DFT results

compound & space group & theory & remark & formation energy [eV/atom] & expt. \\
\hline
SnZn2Ti2 & Cmmm & vdW-DF3-opt1 & - & -0.27 & - \\
Be2Zn3CdTe6 & P1 & r2SCAN & - & -0.51 & - \\
Al3Mo & P63/mmc & rSCAN & - & -0.17 & - \\
LaHfSbO6 & P312 & r2SCAN & - & -2.95 & - \\
SrBa & Cmmm & WC & - & -0.03 & - \\
NaZn2AlS4 & I-42m & r2SCAN & - & -1.17 & - \\
GaV3O6 & R3 & r2SCAN & - & -2.47 & - \\
Ga5As4Bi & Imm2 & PBEsol & - & -0.21 & - \\
HgPbS2 & P3m1 & PBEsol & - & -0.25 & - \\
B3PAsSb & P3m1 & PET-MAD-S 1.6 (machine-learned potential) & - & 0.00 & - \\
AlGa2B2P5 & Imm2 & HSE06 & - & -0.36 & - \\
Al2NP & Pmn21 & MS-B86bl & - & -0.73 & - \\
HgMg6S6Se & R3m & PBEsol & - & -1.22 & - \\
AlGa2InAs4 & Cm & r2SCAN & - & -0.47 & - \\
Mg3Hg3Se4Te2 & P3m1 & r²SCAN+rVV10 & - & -0.75 & - \\
Pt2SnTiSe8 & P2/m & rMS-RPBEl & doubtful: it includes the strain energy of another functional's geometry & -0.45 & - \\
SnZn2Ti3 & P4/mmm & optB88-vdW & - & -0.17 & - \\
SnAg4Au & C2/m & PBEsol & - & -0.05 & - \\
Ga2In2SbN5 & R3m & r2SCAN & - & 0.03 & - \\
HfLaBa2O6 & C2/m & LDA & doubtful: it includes the strain energy of another functional's geometry & -3.37 & - \\
vacancy-ordered double perovskite ZrCs2Br6 & - & PET-OMat-S+D3(BJ) (machine-learned potential) & - & -1.97 & formation enthalpy -1665 kJ/mol (298 K) \\
ZrVC & P21/m & r²SCAN+SOC & - & -0.52 & - \\
AuInSe2 & R3m & LAK & - & -0.22 & - \\
AlGa3Sb3As & Pm & PBEsol & - & -0.15 & - \\